First-principles data

Cs2GeAs2 (Ibam, orthorhombic), Te substitutional on As, 1 in 12 | HSE06 | calculated widest band gap in the vicinity of the Fermi level 0.735 eV | calculated E_LUMO − E_HOMO 0.569 eV | net spin magnetization integrated over the cell 1 μ_B | maximum atom-resolved spin moment 0.127 μ_B
Hf3ZrS7Se (Pm, monoclinic), Nb substitutional on Hf (site 2 of 3), 1 in 6 | rVV10 (remark: doubtful) | substitution energy 2.06 eV
(110)-oriented NbFe2In surface (Fm-3m, cubic), 4.3 Å film | r²SCAN (remark: doubtful: the reference from which the result counts may be unsound) | surface energy 1.46 J/m²
ordered In0.75Al0.25Sb (Pm, monoclinic) | evGW0@r2SCAN | calculated widest band gap in the vicinity of the Fermi level 0.649 eV | calculated E_LUMO − E_HOMO 0.649 eV
(110)-oriented Ca2LaCu surface (P4mm, tetragonal), 10.2 Å film | r2SCAN+SOC | DOS near E_F (about ±0.2 eV) 1.048 states/eV per atom
ZnInSn (F-43m, cubic), Ga substitutional on Zn, 1 in 8 | vdW-DF3-opt2 | DOS near E_F (about ±0.4 eV) 0.467 states/eV per atom
Cd5Sn3Se8 (R-3m, rhombohedral) | LDA | DOS near E_F (about ±0.4 eV) 0.162 states/eV per atom
wurtzite AlN (P63mc), Pd substituting for Al, 1 in 36 | r²SCAN | a 3.115 angstrom | unit cell dimension c 4.999 angstrom | average of the 4 shortest interatomic distances from the doping site 2.093 angstrom | volume change per atom 0.972 %
La2CuZn4Al3 (P-4m2, tetragonal), neutral Al on the La site, 30-atom cell | rVV10 | DOS near E_F (about ±0.4 eV) 0.450 states/eV per atom
ordered In0.75Ga0.25S (P2/m, monoclinic), Te substitutional on S (site 1 of 4), 1 in 16 | N12 (remark: doubtful: it includes the strain energy of another functional's geometry) | substitution energy 0.74 eV
(110)-oriented Ag2Cu3 surface (P4/mmm, tetragonal), 7.9 Å film | HSE06 | electron work function 4.19 eV
Hf4Ir4Co2Ni2AlGa3 (Fmm2, orthorhombic) | MACE-MPA-0 (machine-learned potential) (remark: doubtful: it relaxed to a cell whose proportions differ from the given one's by over 8%) | Θ_D (elastic) 252.9 K